Computed values

| crystal | symmetry | case | theory | remark | A_iso(²⁹Si) [MHz] | axial spin-dipolar term b of the ²⁹Si A-tensor (A∥ = a_iso + 2b) [MHz] |
|---|---|---|---|---|---|---|
| Si | - | W substitutional (W_Si), charge 0, spin 1, about Td symmetry, nucleus: Si with 4 Si at 2.36 Å, 3.88 Å from the atom with the most spin, mean of 12 alike | hybrid DFT (HSE06) | the isotropic part lacks core polarization | -17.2 | -1.08 |
| 4H-SiC | - | O–B defect pair (O_C–B_C), 4H polytype, charge 0, spin 1/2, on the hexagonal site of C and the quasi-cubic site of C, about Cs symmetry, nucleus: Si with 4 C at 1.86 to 1.90 Å, 3.09 Å from the atom with the most spin, mean of 2 alike | PBEsol on HSE06 geometries | the isotropic part lacks core polarization | -33.5 | -1.20 |
| β-Si3N4 | P63/m, no. 176 | O interstitial (O_i), charge +1, spin 1/2, about C1 symmetry, nucleus: Si with 4 N at 1.69 to 1.80 Å, 1.8 Å from the atom with the most spin, the higher in isotropic coupling's size of 2 such | hybrid DFT (HSE06) | the isotropic part lacks core polarization | 18.8 | -0.20 |
| α-quartz SiO2 | - | H–Ga defect pair (H_i–Ga_Si), charge +1, spin 1/2, about C1 symmetry, nucleus: Si with 4 O at 1.58 to 1.70 Å, 1.7 Å from the atom with the most spin | DD-PBE0 on HSE06 geometries | HSE06, which gave the structure, may spread the hole too far; the isotropic part lacks core polarization | 30.4 | 0.69 |